{"compound": "CoRu3Si8", "space_group": "Pm-3m", "method": "DFT-LDA", "remark": "doubtful: the cell and its end members may not have kept one structure", "CoSi2–RuSi2 mixing energy (Fm-3m endmembers as reference) [meV atom⁻¹]": -12.76}
{"compound": "CdO", "system": "slab model of the (001) surface, t ≈ 12 Å, outermost Cd atoms replaced with Mg", "method": "HSE06 hybrid DFT", "calculated lowest direct band-gap energy E_dir [eV]": 2.618}